Within MACE-MPA-0 (machine-learned potential), rock-salt FeN (remark: not the ground state) is found to have a Hill-averaged shear modulus GH of 52.81 GPa, a VRH-averaged elastic modulus E of 131.6 GPa, a C11 of 150.4 GPa, a C12 of 54.36 GPa, a C44 of 56.28 GPa and a Poisson's ratio (Voigt–Reuss–Hill average) of 0.246.